Calculated properties

## In2AlAs3 (I-4m2)
LDA results
compression modulus: 64 GPa

## Ag (Fm-3m)
r2SCAN results
compression modulus: 105 GPa
measured: bulk modulus = 101 GPa (fcc, 298 K)

## HfTaNb2Si8 (Imm2)
MACE-MPA-0 (machine-learned potential) results
compression modulus: 173 GPa

## K2ZrWO6 (P4/mmm)
PET-MAD-S 1.6 (machine-learned potential) results
compression modulus: 159 GPa